Simulation summary

Task: estimate the PET-OMAD-S (machine-learned potential) result for In4 Se8 Sn1 (R3m, No. 160) (+3% uniaxial strain parallel to [1-100]).
Answer: strain energy 2.305 meV atom⁻¹ and σ_uniaxial (tensile > 0) 0.960 GPa

Task: estimate the GGA-PBEsol result for Rb2TiBrCl5 (I4mm) (+2.25% uniaxial strain along [110]).
Answer: strain energy 0.573 meV atom⁻¹ and σ_uniaxial (tensile > 0) 0.306 GPa